Calculated properties

compound, symmetry, case, method, remark, isotropic part of the ⁷⁵As hyperfine interaction [MHz], axial component T of the As-75 hyperfine tensor (A∥ = a_iso + 2T) [MHz]
zinc-blende gallium arsenide, F-43m, "substitutional oxygen on the arsenic site, charge 0, spin 1/2, about C3v symmetry, nucleus: As with 4 Ga at 2.45 to 2.46 Å, 6.21 Å from the atom with the most spin, mean of 3 alike", HSE06 hybrid DFT, this charge is never the stable one; the isotropic part lacks core polarization; in a test radical the isotropic part was over 25% off the all-electron value, 52.7, 5.44